First-principles data

- a-InGaZnO4 model prepared by cooling at 270 K/ps, Zn atom (bonded to 4 O; to 5 O without the defect; 2.67 Å from the defect) at an O vacancy (charge +2; the missing O was bonded to 2 In and 2 Zn; nearest metals In at 2.2 Å, In at 2.4 Å, Zn at 2.7 Å, Zn at 2.9 Å and Zn at 3.1 Å): r2SCAN (remark: such values missed their lab check; a learned potential made the glass) ⁶⁷Zn quadrupole coupling C_Q (eQV_zz/h) -14.0 MHz, quadrupolar asymmetry parameter η_Q 0.65